bixbyite In2O3 (Ia-3), vacancy–F defect pair (VO–FO), minimum-energy geometry along the jump path by DFT-HSE06 (remark: the pair may not be bound; a rival form or path lies close; not checked against measurements) -> lowest principal value of the elastic dipole (positive if it expands the crystal) (charge +3, Fermi level at the valence band top) 4.2 eV, middle principal value of the elastic dipole (positive if it expands the crystal) (charge +3, Fermi level at the valence band top) 8.2 eV, highest principal value of the elastic dipole (positive if it expands the crystal) (charge +3, Fermi level at the valence band top) 9.5 eV